Calculated properties

At the HSE level, a film with its surfaces parallel to the (0001) planes of RhIr3 (about 11 Å thick, with Zn for the outermost Ir) (remark: doubtful) shows a density of electronic states g(E) within roughly 0.2 eV on either side of the Fermi level of 0.636 states/eV per atom. According to HSE, a film with its surfaces parallel to the (010) planes of Ag6Au2Sb (about 13 Å thick (on the ordered crystal's own axes)) has a density of electronic states g(E) within roughly 0.2 eV on either side of the Fermi level of 0.274 states/eV per atom. At the HISS level, a (100)-oriented surface of Cu3Ca2O5 [Cmmm, #65] (3.8 Å film) shows a density of electronic states g(E) within roughly 0.2 eV on either side of the Fermi level of 0.270 states/eV per atom. At the HSE level, a (100)-oriented surface of Al2Pd8Sb [C2/m, #12] (13.2 Å film) shows a density of electronic states g(E) within roughly 0.2 eV on either side of the Fermi level of 0.288 states/eV per atom. At the r²SCAN+D4 level, a (11-20)-oriented surface of AuInSb2 [P3m1, #156] (8.6 Å film) shows a density of electronic states g(E) within roughly 0.2 eV on either side of the Fermi level of 0.092 states/eV per atom. According to HSE, a (110)-oriented surface of Sc2SbTe [P4/mmm, #123] (5.8 Å film) has a density of electronic states g(E) within roughly 0.2 eV on either side of the Fermi level of 0.466 states/eV per atom. According to GGA-PBEsol, a (100)-oriented surface of SnLa4Se3 [I4/mmm, #139] (9.2 Å film) (remark: doubtful) has a density of electronic states g(E) within roughly 0.2 eV on either side of the Fermi level of 0.401 states/eV per atom. According to r²SCAN, a (11-20)-oriented surface of NiPt2PdGe2 [P3m1, #156] (4.0 Å film) has a density of electronic states g(E) within roughly 0.2 eV on either side of the Fermi level of 0.559 states/eV per atom. At the HSE06+D3(BJ) level, a sheet of AgBrCl [Cm] (4 layers) shows a density of electronic states g(E) within roughly 0.2 eV on either side of the Fermi level of 0.594 states/eV per atom. At the LDA level, a (100)-oriented surface of Ni2CoSi6 [C2/m, #12] (7.6 Å film) shows a density of electronic states g(E) within roughly 0.2 eV on either side of the Fermi level of 0.258 states/eV per atom. At the GGA-PBEsol level, the (0001) surface of Hf2Se [P63/mmc] (12.2 Å film) shows a density of electronic states g(E) within roughly 0.2 eV on either side of the Fermi level of 1.228 states/eV per atom. According to TM, a (10-11)-oriented surface of SnPd6La2 [P-3m1, #164] (7.7 Å film) has a density of electronic states g(E) within roughly 0.2 eV on either side of the Fermi level of 0.446 states/eV per atom. At the AM05 level, a film with its surfaces parallel to the (001) planes of SnNi5As2 (about 11 Å thick (on the ordered crystal's own axes), with Sb for the outermost As) shows a density of electronic states g(E) within roughly 0.2 eV on either side of the Fermi level of 0.685 states/eV per atom. According to r²SCAN, the (100) surface of In8Al [I4/mmm] (15.2 Å film) (remark: doubtful) has a density of electronic states g(E) within roughly 0.2 eV on either side of the Fermi level of 0.455 states/eV per atom. At the N12 level, a (101)-oriented surface of Pd2Sc3 [P4/mmm, #123] (12.8 Å film) shows a density of electronic states g(E) within roughly 0.2 eV on either side of the Fermi level of 1.084 states/eV per atom. According to GGA-PBEsol, a (010)-oriented surface of Ti2ScN3 [Immm, #71] (4.3 Å film) has a density of electronic states g(E) within roughly 0.2 eV on either side of the Fermi level of 0.473 states/eV per atom.